DFT results

With DFT-r2SCAN, we obtain for a Ga atom (bonded to 5 O at 1.88 to 1.97 Å) in a-Ga-Zn-O (cation ratio Ga:Zn = 5:1) (non-defective cell, melt-quench realization 1) (remark: such values missed their lab check; a learned potential made the glass) a quadrupole coupling C_Q of ⁷¹Ga of 11.3 MHz and a field-gradient asymmetry η of 0.84.
With harmonic transition-state theory on optB88-vdW//rev-vdW-DF2, we obtain for the reaction CHNH* → CH* + NH* on Si/Ti-terminated Ti5Si3(0001) (remark: the same calculation in rev-vdW-DF2 missed its lab check on barriers; the program warned about an electronic state; its magnetic state may differ from rev-vdW-DF2's) a log10 of the forward rate constant in s⁻¹ (200 °C) of 3.9, a log10 of the forward rate constant in s⁻¹ (300 °C) of 5.6, a log10 of the forward rate constant in s⁻¹ (400 °C) of 6.8 and a log10 of the backward rate constant in s⁻¹ (300 °C, per site at unit coverages) of -6.5.
With HSE06 on r²SCAN geometries, we obtain for an O atom (neighbours Ga at 1.86 Å (which has 4 O), In at 2.07 Å (4 O), In at 2.08 Å (5 O); 1.92 Å from the defect) at an O vacancy (charge +1; the missing O was bonded to 4 In; nearest metals In at 2.2 Å, In at 2.3 Å, In at 2.3 Å, Ga at 3.3 Å and Ga at 3.6 Å) in a-In-Ga-O (cation ratio In:Ga = 1:2) (remark: a learned potential made the glass; it may ionize in a larger cell; this form is never the stable one in HSE06) a net s spin on the atom (in its PAW sphere) of 0.013 electrons and a net p spin on the atom (in its PAW sphere) of 0.036 electrons.
With LAK on r²SCAN geometries, we obtain for an H atom (neighbours Zn at 1.56 Å (which has 3 O), Zn at 1.74 Å (3 O); nearest O at 2.72 and 2.85 Å) at an O vacancy holding one H (charge -1; as H on metal; the missing O was bonded to 4 Zn; nearest metals Zn at 1.7 Å, Zn at 2.1 Å, Zn at 2.2 Å, Zn at 2.7 Å and Ga at 3.1 Å) in amorphous Ga-Zn oxide (Ga:Zn = 1:5) (remark: such values missed their lab check, which had only other elements; a learned potential made the glass; it may ionize in a larger cell; metals trap two of the electrons, and in HSE06 such forms are almost never as stable as charge +1) a quadrupole coupling C_Q of ²H of 0.073 MHz and a field-gradient asymmetry η of 0.39.
With ωB97M-V//ωB97X-D3(BJ), we obtain for the gas-phase dissociative electron attachment e⁻ + Hf(MeCp)Me(OMe) → HfMe(OMe) + MeCp⁻ (remark: not checked against measurements) a thermochemical threshold energy at 0 K of 2.76 eV.
With PBE0-D3(BJ)/SMD//B3LYP-D4 with no outer waters and a literature proton hydration energy, we obtain for the aqueous equilibrium [Au(OH)(H2O)3]²⁺ ⇌ [Au(OH)2(H2O)2]⁺ + H⁺ (remark: the same calculation in ωB97M-V/SMD missed its lab check; the method's mean absolute error on like measurements is 4.1 log units) a pKa at 25 °C of -10.2.
Calculations on interstitial H in Aurivillius-phase SrBi2Ta2O9 [Cmc21] with DFT-HSE06 (remark: a lower state may be missing) yield a highest stable charge of 1 e and a lowest stable charge of 0.00 e.
Calculations on silicon solute on a ruthenium site at an edge ⟨a⟩ dislocation on the basal plane of Ru [P6_3/mmc, hexagonal] (1/3⟨11-20⟩(0001) slip system, line direction ξ = ⟨1-100⟩, 1 defect per 9.3 Å of line length) with DFT-PBEsol (remark: the same calculation in r2SCAN missed its lab check in other metals) yield a binding energy to the dislocation (positive if they attract) of 1.25 eV.
Calculations on gaseous ZrF2(NH2) (name: amidodifluorozirconium) with ωB97X-D3(BJ) yield a Zr-F distance (center to ligand) of 1.922 Å, a Zr-N distance of 2.026 Å, a F-Zr-F angle of 125 degrees and a F-Zr-N angle of 118 degrees.
With DFT-HSE06, we obtain for Dy-doped monoclinic HfO2 (P21/c) with Dy on 18.8% of cation sites and charge-compensating vacancies on 4.69% of O sites (0 GPa, Hf26Dy6O61 quasirandom supercell, single configuration) (remark: not checked against measurements) a mean optical permittivity of 4.12.
Calculations on the exchange of a solute W atom with a neighboring Mo vacancy in Mo [Im-3m, cubic] (2.73 Å hop along (0.5, 0.5, 0.5) in fractional coordinates) with RPBE + a wind-force scattering model (remark: the same calculation in r2SCAN missed its lab check; the scattering model may not suit this case; its sign is often wrong in transition metals) yield an electron-wind coefficient K, the wind's effective charge times the resistivity (negative if pushed along the electron flow) (current along the jump) of 87 μΩ cm.
Calculations on adsorbed atomic H on the (111) surface of Cu [Fm-3m] (unreconstructed, with the A step (close-packed, with a square microfacet), on the vicinal (557) surface with terraces 12.4 Å wide, one H per 7.6 Å of step, with H in the terrace's middle, in an hcp hollow, bonded to 3 Cu of the terrace) with DFT-PBEsol (remark: converged only to about 0.04 eV) yield a change in the work function from the clean surface's of 0.04 eV.